DFT results

r2SCAN+rVV10 run on C8H7CuIN3 in P-1 finished: compression modulus = 15 GPa
r²SCAN run on Cu4 La1 Sb3 in No. 123 finished: formation energy from the elements = -0.29 eV atom⁻¹
r2SCAN+rVV10 run on Bi2 K3 Nd1 Se6 in No. 12 finished: bismuth electric field gradient (Vzz) = -2.30 ×10²¹ V/m², ηQ(Bi) = 0.01, absolute value of the nuclear quadrupole coupling constant of bismuth = 23.4 MHz, frequency of the uppermost Bi NQR line = 3.91 MHz
HSE run on Mg1 O8 V4 in No. 8 finished: smallest principal electron effective mass = 1.5 mₑ, m*_DOS (electrons) = 2.4 mₑ, effective density of states at the conduction band edge at 300 K = 9.6e+19 cm⁻³, hole effective mass mh* = 9.5 mₑ, minimum hole effective mass over all directions = 6.4 mₑ, hole effective mass along the heaviest direction = 25 mₑ
r2SCAN+rVV10 run on Y3CTe2 in C2/c finished: DOS at EF with SOC = 0.38 per eV per atom
r²SCAN run on Mg5 Pt2 in No. 72 finished: Mg–Pt nearest-neighbor distance = 2.68 Å
r2SCAN+rVV10 run on NaCaScBr6 in P-31c finished: formation energy from the elements = -2.03 eV atom⁻¹
r²SCAN run on Ca3MnP3 in Imm2 finished: average Bader volume per Ca atom = 14.4 Å3, average Bader volume per Mn atom = 12.9 Å3, average Bader volume per P atom = 35.3 Å3
r²SCAN run on Ag1 Ga2 Y1 in No. 63 finished: partial DOS of Y 4d states at EF per eV and Y atom = 0.66, partial DOS of Ag 4d states at EF per eV and Ag atom = 0.083, partial DOS of Ga 4s states at EF per eV and Ga atom = 0.045, partial DOS of Ga 4p states at EF per eV and Ga atom = 0.26
HSE run on Ba1 Br6 Cs1 Sc1 in No. 163 finished: theoretical E_gap = 4.93 eV
r²SCAN run on Ca2La2Rh in P4/mmm finished: imaginary part of the dielectric constant due to interband transitions at 0.5 eV = 52, imaginary part of the dielectric constant due to interband transitions at 0.75 eV = 41, imaginary part of the dielectric constant due to interband transitions at 1 eV = 27, imaginary part of the dielectric constant due to interband transitions at 1.25 eV = 22, imaginary part of the dielectric constant due to interband transitions at 1.5 eV = 19, imaginary part of the dielectric constant due to interband transitions at 2 eV = 14
r²SCAN run on MgNi2Sn in P63/mmc finished: absolute value of the nuclear quadrupole coupling constant of nickel = 3.45 MHz, frequency of the uppermost Ni NQR line = 1.72 MHz, tin electric field gradient (Vzz) = -12.6 ×10²¹ V/m², ηQ(Sn) = 0.00
r2SCAN+rVV10 run on C14H21NO4 in No. 2 finished: hole effective mass along the a axis = 5.3 mₑ, effective hole mass along a direction 8 degrees from the crystallographic b axis = 22 mₑ
r²SCAN run on In1 Ru2 Y2 in No. 71 finished: formation energy from the elements = -0.43 eV atom⁻¹
r²SCAN run on Bi1 La3 Ni3 in No. 176 finished: Drude plasma energy ħΩ_p = 2.54 eV, square root of the mean-square Fermi velocity = 3.51 ×10⁵ m/s, interconnect figure of merit ρλ = 28.1 ×10⁻¹⁶ Ω m², minimum unscreened plasma frequency = 1.49 eV, maximum Drude plasma frequency = 3.86 eV, electrical resistivity times electron mean free path (ρ·λ) for transport along the best axis = 12.6 ×10⁻¹⁶ Ω m²
r²SCAN run on Au1 Ba1 Ga2 Ge1 in No. 119 finished: mean atoms-in-molecules (AIM) charge on Ba = 1.27 e, mean atoms-in-molecules (AIM) charge on Au = -0.95 e, mean atoms-in-molecules (AIM) charge on Ga = 0.05 e, mean atoms-in-molecules (AIM) charge on Ge = -0.42 e
r²SCAN run on FeIrPd in P4/nmm finished: formation energy from the elements = -0.10 eV atom⁻¹
r²SCAN run on Rb5Au2I in I4/mcm finished: net magnetization = 0.12 μB per atom
r²SCAN run on TlInCr2O8 in C2/m finished: effective mass of electrons = 2.90 mₑ
r²SCAN run on Au2 La3 Sn4 in No. 12 finished: unscreened Drude plasma energy = 2.52 eV, lowest bare plasma energy over all polarisations = 2.31 eV, lowest plasmon frequency = 11.95 eV, solar absorptivity of the opaque material = 50 %, T_lum (film thickness 10 nm) = 28 %, spectral extent of optical hyperbolicity = 0.00 eV
r²SCAN run on Ge1 Ti3 in No. 59 finished: imaginary part of the dielectric constant due to interband transitions at 0.5 eV = 72, imaginary part of the dielectric constant due to interband transitions at 0.75 eV = 48, imaginary part of the dielectric constant due to interband transitions at 1 eV = 36, imaginary part of the dielectric constant due to interband transitions at 1.25 eV = 30, imaginary part of the dielectric constant due to interband transitions at 1.5 eV = 27, imaginary part of the dielectric constant due to interband transitions at 2 eV = 22
r2SCAN+U run on Hg1 Mn1 O6 Te1 in No. 149 finished: depth of the other spin channel's band edge below the valence band maximum = 0.05 eV, opposite-spin conduction band edge above the CBM = 0.17 eV
r2SCAN with spin–orbit coupling run on N2 Si1 Sr1 in No. 14 finished: valence-band spin splitting = 0.00 meV, linear spin-splitting coefficient for holes = 0.00 eV Å, energy separation of the spin-split conduction bands = 0.00 meV, conduction-band spin-splitting coefficient α = 0.00 eV Å
r²SCAN run on Ba2AgAu3Al4 in P-4m2 finished: mean atoms-in-molecules (AIM) charge on Ba = 1.26 e, mean atoms-in-molecules (AIM) charge on Ag = -1.01 e, mean atoms-in-molecules (AIM) charge on Au = -2.23 e, mean atoms-in-molecules (AIM) charge on Al = 1.29 e